Computed values

DFT-PBE predicts that CaPbZr2O6 (Pmm2) has a unit-cell parameter a of 4.096 Å, a lattice parameter b of 8.231 Å, a c of 4.378 Å, a density of 5.915 g/cm^3 and an avg. NN distance rNN of 2.119 Å.